r2SCAN predicts that Ba2TbNbO6 [I4/m] has an E_f of -3.4 eV/atom.